DFT results

Q: What does PBEsol on HSE06 geometries give for a H(i)-V(Al) pair in wurtzite AlN (space group P6_3mc, #186) (charge +1, spin 3/2, about Cs symmetry, nucleus: Al with 4 N at 1.87 to 1.88 Å, 1.88 Å from the atom with the most spin, mean of 2 alike, the higher in isotropic coupling's size of 2 such) (remark: a state with opposed spins is lower; the ground state is unsure; the sign means little, as η is near 1)?
A: The quadrupole coupling constant CQ(²⁷Al) is 2.71 MHz.

Q: What does r2SCAN+rVV10 give for N-adsorbed Mo(110) (θ = 1.2 N/nm², initially adsorbate-free surface) (in-plane supercell area: 0.84 nm2) (remark: from a provisional projection)?
A: The mean ICOHP per N-Mo bond, added N with 2 Mo neighbors is -6.34 eV and the mean ICOBI per N–Mo bond, added N with 2 Mo neighbours is 0.98.

Q: What does r2SCAN give for Al-site Ir at the [1-10] symmetric tilt Σ3 (111) grain boundary in CsCl-type IrAl (substituting on the most open Al site, one antisite atom per 0.62 nm²) (remark: not checked against measurements)?
A: The impurity segregation energy with respect to a substitutional lattice site in bulk IrAl (negative if bound) is -1.39 eV.

Q: What does r2SCAN give for an O atom (bonded to 3 Ga; 3.01 Å from the defect) at interstitial H (charge +1; as a hydroxyl; nearest metals Ga at 2.4 Å, Ga at 2.4 Å, In at 2.9 Å, In at 3.1 Å and Ga at 3.1 Å) in In-Ga-Zn oxide (amorphous, 2:2:1 metal atomic ratio) (remark: not checked against measurements; a learned potential made the glass; without the cell's charged background, about 0.2 eV higher per unit of positive charge; with the core hole its sign may differ)?
A: The O 1s XPS binding energy shift (initial-state approximation) referenced to the mean of all O sites in the defect-free film is 0.32 eV and the initial-state ΔBE(O 1s) vs. the same atom without the defect is 0.06 eV.

Q: What does r2SCAN ΔSCF on r2SCAN+rVV10 geometries give for a C atom (bonded to 4 F) of intact adsorbed CF4 on bare monoclinic HfO2(-111) (coverage 0.76 per nm²) (remark: its lab check passed, but had no case like this; less sure, as electrons probably drifted into a level that the hole pulls down)?
A: The BE(C 1s) relative to E_vac of the surface prior to adsorption (single-line experimental calibration) is 301.32 eV.

Q: What does scalar-relativistic Hartree-Fock give for an isolated neutral B–Cd atom pair (lowest-energy electronic solution found, head-on encounter, energy as ECM) (remark: not checked against measurements)?
A: The distance of closest approach at 1 eV is 1.934 Å, the distance of closest approach at 3 eV is 1.696 Å, the distance of closest approach at 10 eV is 1.374 Å, the distance of closest approach at 30 eV is 1.085 Å, the distance of closest approach at 100 eV is 0.814 Å and the distance of closest approach at 300 eV is 0.606 Å.

Q: What does r2SCAN with semicore states give for an In atom (bonded to 5 O at 2.08 to 2.24 Å) in In-Ga-Zn oxide (amorphous, 5:1:6 metal atomic ratio) (melt-quench model no. 1, without defects) (remark: such values missed their lab check, which had only other elements; a learned potential made the glass)?
A: The nuclear quadrupole interaction constant C_Q(¹¹⁵In) is -179 MHz.

Task: estimate the r2SCAN+rVV10 result for the etch step (*Si)GeH(OH)2 + HCl(g) → *SiH + GeHCl(OH)2(g) (HCl breaking the last Ge-Si back bond) on H-terminated Si(111) (one H per surface Si atom) (lateral cell size: 1.15 nm²) (remark: its k-points omit Γ, so the gap may be too wide).
Answer: lowest unoccupied energy level of the slab relative to vacuum after the reaction step and removal of any gaseous product -3.62 eV

Q: What does harmonic transition-state theory on rev-vdW-DF2 give for the reaction Co(iPr-amd)* → Co(CH3CH(CH2)NC(CH3)NCH(CH3)CH3)* + H* on Al/Co-terminated CoAl(110) (iPr-amd: N,N'-diisopropylacetamidinate) (remark: this method missed its lab check on barriers; the program warned about an electronic state)?
A: The log10 of the forward rate constant in s⁻¹ at 200 °C is 7.0, the log10 of the forward rate constant in s⁻¹ at 300 °C is 8.3, the log10 of the forward rate constant in s⁻¹ at 400 °C is 9.2 and the common logarithm of the rate constant of the back reaction in s⁻¹ per site, at 300 °C and unit coverages is 4.7.

Task: estimate the rev-vdW-DF2 result for 5L WSe2 (AbA BcB AbA BaB AcA) (stacking listed bottom to top, anions in uppercase) (remark: not checked against measurements).
Answer: Δz between the facing atomic planes of layers 1 and 2 (bottom layer = 1) 3.185 Å, Δz between the facing atomic planes of layers 2 and 3 (bottom layer = 1) 3.186 Å, Δz between the facing atomic planes of layers 3 and 4 (bottom layer = 1) 3.179 Å and Δz between the facing atomic planes of layers 4 and 5 (bottom layer = 1) 3.186 Å

Q: What does r2SCAN+rVV10 give for a free-standing (100) film of 6 cation layers cut from polar orthorhombic (Pca21) Hf0.5Zr0.5O2 (polar axis c, Hf and Zr in alternate planes, 1×2 cell, bare, doped with 1 La for Hf and 1 interstitial H per 51 Å² cell, dopants in the second cation layer at the face with the lower vacuum level before doping) (remark: not checked against measurements; includes a move of the H to the surface)?
A: The E_sol vs. La2O3 (hexagonal, consumed), H2O (consumed) and HfO2 (monoclinic, released) is -0.372 eV per La and the change in vacuum level difference upon doping (initially higher-E_vac face minus initially lower-E_vac face) is 0.74 eV.

Task: estimate the rev-vdW-DF2//r2SCAN+rVV10 result for the reaction OH* + EtOH → OEt* + H2O (EtOH = ethanol) on hydroxylated m-ZrO2(-111) surface (4.5 bridging OH/nm²) (1.33 nm² periodic slab model) (remark: not checked against measurements).
Answer: reaction energy from the separated reactants to the adsorbed products -1.28 eV, ΔE, separated reactants → separated products -0.11 eV and desorption energy of the gaseous by-product 1.18 eV

Task: estimate the r2SCAN-D4//ωB97X-D3(BJ) result for gaseous Co(PF3)2 (name: bis(trifluorophosphine)cobalt) (remark: not checked against measurements; a ground state's spin is unsure).
Answer: adiabatic electron affinity (AEA) 1.69 eV and anion vertical detachment energy 2.25 eV

Task: estimate the ωB97M-V/SMD//B3LYP-D4 with 12 explicit outer waters result for aqueous [Cr(OH)3(H2O)3] (octahedral, quartet).
Answer: average total IAO charge on the outer-sphere water molecules -0.12 e

Task: estimate the scalar-relativistic r2SCAN result for an isolated neutral P–V atom pair (lowest electronic state found, interaction energy divided by the bare nuclear Coulomb repulsion) (remark: not checked against measurements; r2SCAN's free V atom has a configuration that isn't the lowest in CCSD(T)).
Answer: screening function of the repulsive pair potential at 1.4 Å 0.00259, screening function of the repulsive pair potential at 1.5 Å 0.00138, screening function of the repulsive pair potential at 1.6 Å 0.000450, screening function of the repulsive pair potential at 1.8 Å -0.000674 and screening function of the repulsive pair potential at 2 Å -0.00114

Task: estimate the r2SCAN+rVV10 result for TaCl5 adsorbed on bare Rh(111) (coverage 1.01 per nm², intact).
Answer: E_def(surface) 0.40 eV, E_def(adsorbate) 2.68 eV, interaction energy between the deformed adsorbate and the deformed surface -6.65 eV, non-local van der Waals contribution to the adsorption energy -0.97 eV, zero-point energy change upon adsorption (ΔZPE) 0.01 eV and highest adsorbate harmonic frequency 341 cm^-1

Q: What does r2SCAN+rVV10 give for Y-doped layered hexagonal Ga0.75Sc0.25N (16.7% of cation sites, layers held flat) (σ = 0, single SQS configuration, Ga28Sc12Y8N48)?
A: The Bader charge of Ga (average) is 1.63 e, the Bader charge of Y (average) is 1.98 e, the Bader charge of Sc (average) is 1.90 e and the Bader charge of N (average) is -1.76 e.

Q: What does ωB97M-V/SMD//B3LYP-D4 give for the first transition state in the aqueous oxidation of the Ge-Sn bond of Ge(OH)3-SnH3 (a cluster model of GeSn) by HO2⁻ (3 further explicit waters, etchant at 1 mol/L, multistep oxidation; at this point: Ge-O forms)?
A: The Wiberg index of the scissile Ge–Sn bond to the leaving group is 0.87, the charge of the central Ge in Knizia's intrinsic atomic orbital scheme is 1.24 e, the IAO charge on the leaving Sn is 0.53 e and the Wiberg bond index of the forming Ge–O bond is 0.18.

Q: What does r2SCAN+rVV10 give for I/NiSi(010) (coverage 10.6 atoms nm⁻², clean starting surface, Pnma cell with b shortest) (in-plane supercell area: 1.13 nm2) (remark: a rebuilt layer, which a real surface needn't reach; from a provisional projection; the starting surface has a lower form)?
A: The mean ICOHP prior to modification of the retained back-bonds to Ni and Si neighbours, for surface Si later bound to 1 newly introduced I is -2.24 eV and the mean ICOHP of the unbroken Si–Ni and Si–Si backbonds after surface modification (surface Si bound to 1 of the added I atoms) is -2.27 eV.

Task: estimate the r2SCAN+rVV10 result for the reaction MoO2Cl2 → MoO2Cl* + Cl* on Ru(0001) with 1 ML of H in fcc hollow sites (1.01 nm² periodic slab model).
Answer: QTAIM charge of the reacting Ru atom at the transition state 0.30 e, QTAIM charge of the reacting Mo atom at the transition state 2.26 e and QTAIM charge of the reacting Cl atom at the transition state -0.48 e

Q: What does r2SCAN+rVV10//rev-vdW-DF2 give for Pt(CH3)3(ads) → Pt(CH3)2(ads) + CH3(ads) on PtSi(011) with Si termination, axes b < a < c (remark: this method puts whole depositions too far uphill; a pose with a barely broken bond is lower)?
A: The reaction energy E_rxn, non-interacting separate adsorbates is -1.77 eV.

Q: What does PBEsol give for orthorhombic antipolar ZrO2 (space group No. 61, Pbca) containing tin on 6.25% of its cation sites (σ = 0, single SQS configuration, Zr30Sn2O64) (remark: not checked against measurements)?
A: The calculated VBM–CBM gap (counting any defect levels) is 3.58 eV.

Q: What does LAK on r2SCAN geometries give for a Ga atom (neighbours O at 1.84, 1.87, 1.88 and 1.92 Å; nearest metal Ga at 2.82 Å; 2.29 Å from the defect) at an O vacancy (charge +2; the missing O was bonded to 1 Ga and 3 Zn; nearest metals Ga at 2.3 Å, Zn at 2.6 Å, Zn at 3.1 Å, Zn at 3.5 Å and Ga at 3.6 Å) in amorphous InGaZnO4 with a low mass density of 5.53 g cm⁻³ (remark: such values missed their lab check; a learned potential made the glass)?
A: The C_Q (e²qQ/h) of ⁷¹Ga is 33.5 MHz and the η (EFG) is 0.35.

Q: What does ωB97M-V//ωB97X-D3(BJ) give for gaseous WO2(NMe2)⁺ (cation of: (dimethylamido)dioxotungsten)?
A: The ground-state spin multiplicity (2S + 1) is 1.

Q: What does ωB97M-V/SMD//B3LYP-D4 give for the second transition state in the aqueous cleavage of the Si-O bond of Si(CH2NH2)(OH)2-OSiH3 (a cluster model of a low-k film or a silane's monolayer) by HF with H3O⁺ (3 further explicit waters, etchant at 1 mol/L, its parts already together, associative path; at this point: H transfer)?
A: The Wiberg index of the scissile Si–O bond to the leaving group is 0.42, the charge of the central Si in Knizia's intrinsic atomic orbital scheme is 1.83 e and the IAO charge on the leaving O is -0.93 e.

Task: estimate the RPBE on rescaled r2SCAN geometries result for the V_Al–H complex in intermetallic Mo3Al (space group Pm-3n, #223) (H adjacent to 3 Mo) (remark: not checked against measurements).
Answer: Eb of interstitial H to the vacancy (no ZPE, Eb > 0 for attraction) 0.88 eV and H–vacancy binding energy (relative to interstitial H, positive for attraction, with r2SCAN ZPE correction) 0.93 eV

Task: estimate the HSE06 ΔSCF on r2SCAN+rVV10 geometries result for a C atom (in C2H6N; bonded to 3 H and N; one of 2 alike) of the adsorbed product of the step SiMe3(NMe2) → SiMe3* + NMe2* on clean (100) surface of germanium with p(2×2) ordering of buckled dimers (adsorbed at a surface density of 0.78 × 10¹⁴ per cm²) (remark: not checked against measurements; the product may have lower forms).
Answer: C 1s core-level shift relative to C bonded to 3 H and one N in gas-phase SiMe3(NMe2) -1.39 eV

Task: estimate the r2SCAN+rVV10 result for HNEt2 adsorbed on bare C54-TiSi2(001) (molecular adsorption, coverage 0.64 nm⁻²) (remark: the thin slab distorts; the surface is metastable, as it has a lower form).
Answer: E_def(surface) 0.12 eV, E_def(adsorbate) 0.15 eV, interaction energy between the deformed adsorbate and the deformed surface -1.70 eV and non-local van der Waals contribution to the adsorption energy -0.38 eV

Task: estimate the harmonic transition-state theory on RPBE//rev-vdW-DF2 result for the reaction CH2CH* → CH2C* + H* on N/Ti-terminated TiN(100).
Answer: log10 of the forward rate constant in s⁻¹ at 200 °C -4.6, log10 of the forward rate constant in s⁻¹ at 300 °C -1.8, log10 of the forward rate constant in s⁻¹ at 400 °C 0.1 and common logarithm of the rate constant of the back reaction in s⁻¹ per site, at 300 °C and unit coverages 8.9

Q: What does r2SCAN-D4/SMD//B3LYP-D4 give for the aqueous cleavage of the Sc-N bond of Sc(OH)2(H2O)-NHSc(OH)2(H2O) (a cluster model of ScN) by acid hydrolysis with H3O⁺ (3 further explicit waters, etchant at 1 mol/L, hydrolysis) (remark: this method missed its lab check; the change with temperature is unreliable; the metal has fewer neighbors than in many solids, so may react far more easily than its film; the metal may hold too few waters; ωB97M-V's barriers on metals are below measured ones; forms with a further bridge, which can be much lower, were left out)?
A: The log10 of the per-bond transition state theory rate in s⁻¹ at 80 °C in 1 M etchant is 5.0 and the log10 of the per-bond transition state theory rate in s⁻¹ at 160 °C in 1 M etchant is 6.2.

Q: What does r2SCAN+rVV10 give for single Pd atom on free-standing monolayer 1H-MoS2 with a V_MoS6 vacancy complex (one Mo and its six S neighbours missing) (remark: not checked against measurements; the empty opening is metastable; the atom falls into the opening, which then holds it; leaving the opening costs more)?
A: The energy barrier for passing through the monolayer from the landing site is 0.00 eV.

Q: What does r2SCAN on r2SCAN+rVV10 geometries give for a surface W atom (bonded to 10 W, and to C of the adsorbate; level with the adsorbate-free surface's top heavy atom) beside reacted SiMe3(NHSiMe3) (split into C5H16NSi2 (on W) and CH3 (on W)) on bare W(110) slab (adsorbed at a surface density of 0.88 × 10¹⁴ per cm²) (remark: other products may be lower)?
A: The Bader charge on W in the ground state is 0.20 e and the Q_Bader of W (final state, incl. core-hole charge) is -0.39 e.